## cubic Ta12SnAu3 (Fm-3)
optB88-vdW results
remark: doubtful: it includes the strain energy of another functional's geometry
energy of mixing from Ta3Sn and Ta3Au in the Pm-3n structure: 6.317 meV/atom